Crystal, Space group, Theory, Remark, Result
Zn2MnO3, Pmc21, DFT (r2SCAN), -, largest site-resolved magnetic moment 3.93 μ_B; saturation magnetization 0.00 T; ferromagnetic stabilization energy relative to the lowest competing magnetic order -90 meV per magnetic atom
Y8CN3, "R-3m, #166", r²SCAN+rVV10, -, largest site-resolved magnetic moment 0.14 μ_B; saturation magnetization 0.00 T; magnitude of the spin polarisation of the Fermi-level density of states 0.00 %; ferromagnetic stabilization energy relative to the lowest competing magnetic order -8 meV per magnetic atom
Mn2Fe3B2, I41/amd, DFT (r2SCAN), -, largest site-resolved magnetic moment 2.72 μ_B; saturation magnetization 2.01 T; magnitude of the spin polarisation of the Fermi-level density of states 19 %; ferromagnetic stabilization energy relative to the lowest competing magnetic order 11 meV per magnetic atom
Mn3Co4Al, "Im-3m, #229", DFT (r2SCAN), -, largest site-resolved magnetic moment 2.97 μ_B; saturation magnetization 1.54 T; magnitude of the spin polarisation of the Fermi-level density of states 88 %; ferromagnetic stabilization energy relative to the lowest competing magnetic order 64.3 meV per magnetic atom
SrCaMn2O6, P21/m, DFT (r2SCAN), -, largest site-resolved magnetic moment 2.40 μ_B; saturation magnetization 0.00 T; ferromagnetic stabilization energy relative to the lowest competing magnetic order -65 meV per magnetic atom
HoCoNi2Be2, "Cmmm, #65", DFT (r2SCAN), 4f moments left out, largest site-resolved magnetic moment 0.92 μ_B; saturation magnetization 0.00 T; magnitude of the spin polarisation of the Fermi-level density of states 0.00 %; ferromagnetic stabilization energy relative to the lowest competing magnetic order -20 meV per magnetic atom
V3CoB4, "Pmm2, #25", DFT (r2SCAN), -, largest site-resolved magnetic moment 1.04 μ_B; saturation magnetization 0.00 T; magnitude of the spin polarisation of the Fermi-level density of states 0.00 %; ferromagnetic stabilization energy relative to the lowest competing magnetic order -15 meV per magnetic atom
FeSb2, "Pnnm, #58", DFT (r2SCAN), -, largest site-resolved magnetic moment 2.16 μ_B; saturation magnetization 0.08 T; magnitude of the spin polarisation of the Fermi-level density of states 21 %; ferromagnetic stabilization energy relative to the lowest competing magnetic order -17 meV per magnetic atom
Nb3SiTe6, Pnma, r²SCAN+rVV10, the magnetic order is undecided, largest site-resolved magnetic moment 0.17 μ_B; saturation magnetization 0.02 T; magnitude of the spin polarisation of the Fermi-level density of states 8 %; ferromagnetic stabilization energy relative to the lowest competing magnetic order 0.0 meV per magnetic atom
Mn2FeB2, Cmmm, DFT (r2SCAN), -, largest site-resolved magnetic moment 2.54 μ_B; saturation magnetization 1.70 T; magnitude of the spin polarisation of the Fermi-level density of states 36 %; ferromagnetic stabilization energy relative to the lowest competing magnetic order 53 meV per magnetic atom
Mn5Co4B2, "I41/amd, #141", DFT (r2SCAN), -, largest site-resolved magnetic moment 3.20 μ_B; saturation magnetization 1.96 T; magnitude of the spin polarisation of the Fermi-level density of states 62 %; ferromagnetic stabilization energy relative to the lowest competing magnetic order 23 meV per magnetic atom
RuZn, "Pm-3m, #221", DFT (r2SCAN), -, largest site-resolved magnetic moment 1.09 μ_B; saturation magnetization 0.50 T; magnitude of the spin polarisation of the Fermi-level density of states 49 %; ferromagnetic stabilization energy relative to the lowest competing magnetic order 28 meV per magnetic atom